## H abstraction from adsorbed AlH<sub>3</sub>(N(CH<sub>3</sub>)<sub>3</sub>) to give adsorbed AlH<sub>2</sub>(N(CH<sub>3</sub>)<sub>3</sub>) and adsorbed H on Mo(110) with 5.3 I nm⁻² preadsorbed, periodic surface cell of 1.12 square nanometres
r²SCAN+rVV10//rev-vdW-DF2 results
remark: the same calculation in rev-vdW-DF2 missed its lab check on clean surfaces' barriers
apparent activation barrier, referenced to the gas-phase reactant: -2.47 eV
E<sub>TS</sub>(covered) − E<sub>TS</sub>(clean), both relative to the gas phase: 1.41 eV

## reaction Zn(C2H5)2* → Zn(C2H5)* + C2H5* on Ir(111) precovered with 2.5 Me-amd per nm², 1.61 nm² cell, Me-amd: N,N'-dimethylacetamidinate
r²SCAN+rVV10//rev-vdW-DF2 results
remark: the same calculation in rev-vdW-DF2 missed its lab check on clean surfaces' barriers; the saddle is mainly another motion than the bond's breaking
apparent activation barrier, referenced to the gas-phase reactant: -1.51 eV

## SiH<sub>3</sub>CH<sub>3</sub>* → SiH<sub>2</sub>CH<sub>3</sub>* + H* on Si-terminated C54-TiSi<sub>2</sub>(111) with preadsorbed CH<sub>3</sub> at 10.3 nm⁻², periodic surface cell of 1.36 square nanometres
rev-vdW-DF2 results
remark: this method missed its lab check on clean surfaces' barriers; the layer has a lower arrangement that the search missed; the barrier may be too high, as the path starts above the reactants' lowest state; the surface itself rearranges; counts from the reactant's rearranged layer; may include a further rebuilding of the surface
apparent activation barrier, referenced to the gas-phase reactant: 2.01 eV

## reaction Ru(acac)2(CO)<sub>2</sub>* → Ru(acac)(CO)<sub>2</sub>* + acac* on Ru(10-15) precovered with 8.9 H per nm², 1.69 nm² cell, acac: acetylacetonate
optB88-vdW//rev-vdW-DF2 results
remark: the same calculation in rev-vdW-DF2 missed its lab check on clean surfaces' barriers; the barrier may be too high, as the path starts above the reactants' lowest state; any barrier to entering the layer is left out; DFT didn't follow the whole path
apparent activation barrier, referenced to the gas-phase reactant: -1.80 eV

## dissociation of adsorbed RhCl(PF₃)₂ into adsorbed Rh(PF₃)₂ and Cl on Rh(100)
optB88-vdW//rev-vdW-DF2 results
remark: the same calculation in rev-vdW-DF2 missed its lab check; it probably has a faster way to split
apparent activation barrier, referenced to the gas-phase reactant: -3.78 eV